{"formula": "GdYN2", "sg": "P4/mmm", "case": "(110) surface, 9.8 Å film", "xc": "DFT-PBEsol", "average nearest-neighbour interatomic distance [Å]": 2.335, "film thickness measured between the outermost atomic centers [Å]": 7.286, "shortest nearest-neighbor distance [Å]": 2.313}
{"formula": "ilmenite-type LiNbO3", "sg": "R-3", "case": "(10-11) surface, 17.3 Å film", "xc": "DFT-PBE", "average nearest-neighbour interatomic distance [Å]": 1.915, "film thickness measured between the outermost atomic centers [Å]": 16.66, "shortest nearest-neighbor distance [Å]": 1.767}
{"formula": "Hf₂N₂O", "sg": "#139", "case": "(101) face, 11.2 Å film", "xc": "DFT-r2SCAN", "average nearest-neighbour interatomic distance [Å]": 2.000, "film thickness measured between the outermost atomic centers [Å]": 9.306, "shortest nearest-neighbor distance [Å]": 1.935}
{"formula": "NbP", "sg": "I41md", "case": "(110) surface, 10.6 Å film", "xc": "DFT-PBEsol", "average nearest-neighbour interatomic distance [Å]": 2.466, "film thickness measured between the outermost atomic centers [Å]": 9.469, "shortest nearest-neighbor distance [Å]": 2.373}
{"formula": "Co", "case": "(001) film, about 10 Å thick, with Pt for the outermost Co", "xc": "DFT-PBEsol", "average nearest-neighbour interatomic distance [Å]": 2.445, "thickness excluding van der Waals radii [Å]": 9.103, "nearest-neighbour separation between a substitutional atom and the host film [Å]": 2.619}
{"formula": "Ga3Al2P5", "sg": "R3m", "case": "(11-20) surface, 5.8 Å film", "xc": "DFT-PBE", "average nearest-neighbour interatomic distance [Å]": 2.359, "film thickness measured between the outermost atomic centers [Å]": 4.314, "shortest nearest-neighbor distance [Å]": 2.339}
{"formula": "TiNb₂CN₂", "sg": "#44", "case": "(010) face, 8.7 Å film", "xc": "DFT-PBEsol", "average nearest-neighbour interatomic distance [Å]": 2.109, "film thickness measured between the outermost atomic centers [Å]": 6.688, "shortest nearest-neighbor distance [Å]": 2.050}
{"formula": "HfTi₃N₂", "sg": "#38", "case": "(010) face, 10.4 Å film", "xc": "DFT-PBEsol", "average nearest-neighbour interatomic distance [Å]": 2.064, "film thickness measured between the outermost atomic centers [Å]": 9.457, "shortest nearest-neighbor distance [Å]": 1.994}
{"formula": "LiPt", "sg": "#187", "case": "(112̄0) face, 4.1 Å film", "xc": "DFT-PBE", "average nearest-neighbour interatomic distance [Å]": 2.654, "film thickness measured between the outermost atomic centers [Å]": 3.271, "shortest nearest-neighbor distance [Å]": 2.578}
{"formula": "BiSbSe3", "sg": "R3m", "case": "sheet, 2 layers", "xc": "PBE+D3(BJ)", "average nearest-neighbour interatomic distance [Å]": 2.862, "thickness excluding van der Waals radii [Å]": 16.43, "mean interlayer spacing ⟨d⟩ [Å]": 9.478}
{"formula": "HfZrO4", "sg": "P21/c", "case": "(001) surface, 5.4 Å film", "xc": "DFT-PBE", "average nearest-neighbour interatomic distance [Å]": 1.972, "film thickness measured between the outermost atomic centers [Å]": 4.287, "shortest nearest-neighbor distance [Å]": 1.951}
{"formula": "CoNiSi₂", "sg": "#26", "case": "(010) face, 11.5 Å film", "xc": "DFT-PBEsol", "average nearest-neighbour interatomic distance [Å]": 2.235, "film thickness measured between the outermost atomic centers [Å]": 10.56, "shortest nearest-neighbor distance [Å]": 2.189}
{"formula": "gold (Au)", "sg": "#225", "case": "(111) face, 14.4 Å film", "xc": "DFT-PBE", "average nearest-neighbour interatomic distance [Å]": 2.950, "film thickness measured between the outermost atomic centers [Å]": 12.11, "shortest nearest-neighbor distance [Å]": 2.949}
{"formula": "La₂Bi", "sg": "#139", "case": "(100) face, 6.9 Å film", "xc": "DFT-PBEsol", "average nearest-neighbour interatomic distance [Å]": 3.311, "film thickness measured between the outermost atomic centers [Å]": 5.777, "shortest nearest-neighbor distance [Å]": 3.265}
{"formula": "Pb₆S₅Se", "sg": "#12", "case": "(100) face, 18.9 Å film", "xc": "DFT-PBEsol", "average nearest-neighbour interatomic distance [Å]": 2.844, "film thickness measured between the outermost atomic centers [Å]": 16.66, "shortest nearest-neighbor distance [Å]": 2.758}
{"formula": "fcc calcium metal", "sg": "#225", "case": "(110) face, 9.6 Å film", "xc": "DFT-PBEsol", "average nearest-neighbour interatomic distance [Å]": 3.808, "film thickness measured between the outermost atomic centers [Å]": 7.605, "shortest nearest-neighbor distance [Å]": 3.803}
{"formula": "body-centered cubic wolfram", "case": "(111) face, 3.6 Å film", "xc": "DFT-PBEsol", "average nearest-neighbour interatomic distance [Å]": 2.487, "film thickness measured between the outermost atomic centers [Å]": 2.316, "shortest nearest-neighbor distance [Å]": 2.316}
{"formula": "CoPd", "sg": "R-3m", "case": "(11-20) surface, 5.3 Å film", "xc": "DFT-PBEsol", "average nearest-neighbour interatomic distance [Å]": 2.434, "film thickness measured between the outermost atomic centers [Å]": 4.055, "shortest nearest-neighbor distance [Å]": 2.342}
{"formula": "MgZnSe₂", "sg": "#160", "case": "(112̄0) face, 4.1 Å film", "xc": "DFT-PBE", "average nearest-neighbour interatomic distance [Å]": 2.427, "film thickness measured between the outermost atomic centers [Å]": 2.564, "shortest nearest-neighbor distance [Å]": 2.394}
{"formula": "trimagnesium diphosphide (Mg₃P₂)", "sg": "#224", "case": "(111) face, 6.9 Å film", "xc": "DFT-r2SCAN", "average nearest-neighbour interatomic distance [Å]": 2.505, "film thickness measured between the outermost atomic centers [Å]": 4.617, "shortest nearest-neighbor distance [Å]": 2.447}
{"formula": "TaNbP₂", "sg": "#187", "case": "(112̄0) face, 9.9 Å film", "xc": "DFT-PBEsol", "average nearest-neighbour interatomic distance [Å]": 2.480, "film thickness measured between the outermost atomic centers [Å]": 8.264, "shortest nearest-neighbor distance [Å]": 2.439}
{"formula": "alpha-vanadia", "sg": "#59", "case": "(010) face, 17.3 Å film", "xc": "DFT-PBEsol", "average nearest-neighbour interatomic distance [Å]": 1.688, "film thickness measured between the outermost atomic centers [Å]": 15.88, "shortest nearest-neighbor distance [Å]": 1.579}
{"formula": "PVO4", "sg": "I-4", "case": "(100) surface, 7.9 Å film", "xc": "DFT-PBE", "average nearest-neighbour interatomic distance [Å]": 1.607, "film thickness measured between the outermost atomic centers [Å]": 7.135, "shortest nearest-neighbor distance [Å]": 1.465}
{"formula": "TiW₂", "sg": "#164", "case": "(0001) face, 11.0 Å film", "xc": "DFT-PBEsol", "average nearest-neighbour interatomic distance [Å]": 2.602, "film thickness measured between the outermost atomic centers [Å]": 9.403, "shortest nearest-neighbor distance [Å]": 2.452}